Al3Ti in I4/mmm, substitutional copper impurity at the titanium site, Al3Ti-type structure
functional: PBEsol
remark: not checked against measurements
formation energy relative to the most stable Cu site in the extreme Al-rich limit, where a native defect has zero formation energy: 0.00 eV
formation energy relative to the most stable Cu site in the extreme Ti-rich limit, where a native defect has zero formation energy: 1.53 eV
defect formation energy relative to the lowest-energy Cu site, with chemical potentials halfway between their extremes: 0.29 eV

Ni2Al3 in P-3m1, Cu on Al's site, the 1a Al site
functional: r2SCAN
remark: not checked against measurements
formation energy relative to the most stable Cu site in the extreme Ni-rich limit, where a native defect has zero formation energy: 0.89 eV
formation energy relative to the most stable Cu site in the extreme Al-rich limit, where a native defect has zero formation energy: 2.39 eV
defect formation energy relative to the lowest-energy Cu site, with chemical potentials halfway between their extremes: 1.57 eV